First-principles data

[PET-OMat] D019 Ni3In, temperature: 800: maximum minus minimum axial CTE (300–800 K, uMLIP MD) = 2.0 ×10⁻⁶ K⁻¹